Calculated properties

Compound, Space group, Case, Theory, Remark, Result
MgCu5, R32, "(10-10) surface, 3.9 Å film", BEEF-vdW, doubtful: it includes the strain energy of another functional's geometry, surface energy γ 1.28 J/m2
Zr6NO, P-31c, "P at the O position (P_O), 1 out of 4", SevenNet-0 (machine-learned potential), -, substitutional energy 3.27 eV